At the HSE level, TaVPd2 (P4mm) (remark: without LO-TO splitting) shows a highest-frequency Γ mode without LO–TO splitting of 273 1/cm.
According to SOGGA, Al3As4In (P3m1) (remark: without LO-TO splitting) has a highest-frequency Γ mode without LO–TO splitting of 370 1/cm.